DFT results

formula & symmetry & functional & high-frequency dielectric constant ε∞ (r2SCAN) & experiment \\
\hline
orthorhombic AgTa3O8 & Ibam, #72 & r²SCAN & 5.78 & - \\
monoclinic Lu2Hf2O7 & C2/m, #12 & r²SCAN & 3.49 & - \\
Zn2In2O5 & R3m & r²SCAN & 4.44 & - \\
rhombohedral BiSb3Te6 & R3m, #160 & r²SCAN & 33.29 & - \\
orthorhombic La3SbS6 & Cmc2_1, #36 & r²SCAN & 6.99 & - \\
tetragonal Sr2PoO & P4/nmm, #129 & r²SCAN & 5.28 & - \\
monoclinic RbNaTiO3 & C2/c, #15 & r²SCAN & 3.17 & - \\
chalcopyrite CdGeP2 & I-42d & r²SCAN & 10.73 & electronic permittivity 9.85 (chalcopyrite) \\
tetragonal NaAlTe2 & I4/mcm, #140 & r²SCAN & 6.44 & - \\
monoclinic Ca2Sn2As3P & C2, #5 & r²SCAN & 9.32 & - \\
Ag3NbTe2Se2 & Cmm2 & r²SCAN & 6.40 & - \\
tetragonal K2HgGeTe4 & I-42m, #121 & r²SCAN & 7.74 & - \\